Calculated properties

* amorphous InGaZnO4 (cooled at 3 K/ps), O atom (neighbours In at 2.09 Å (which has 4 O), In at 2.16 Å (6 O), In at 2.17 Å (6 O), In at 2.39 Å (6 O)), defect-free, quenched sample 3, 1 eV broadening, energy scale calibrated to ZnO's measured peak: LAK with a full core hole on r2SCAN geometries (remark: such values missed their lab check; a learned potential made the glass) O K-edge onset energy (σ = 0.25 Mb) 531.58 eV, centroid energy of the O K-edge absorption spectrum between 528 and 548 eV 538.34 eV, position of the 1st of 3 absorption peaks at the O K edge 533.4 eV, photon energy of O K-edge absorption peak 2 of 3 537.6 eV, O K-edge XAS peak energy E_peak (3rd of 3) 544.9 eV